Computed values

Calculations on NbCu(11-20) surface (P63/mmc, No. 194) (8.0 Å thick film) with PBEsol yield a mean nearest-neighbor separation of 2.391 Å, a film thickness (nucleus to nucleus) of 5.915 Å and a shortest interatomic distance d_min of 2.331 Å.